Simulation summary

Crystal  Symmetry  Case  Functional  Remark  Surface energy σ [J m⁻²]
yttrium carbide (Y3C2)  R-3m, rhombohedral  (11-20) slab, 9.0 Å film  LDA  doubtful: it includes the strain energy of another functional's geometry  1.6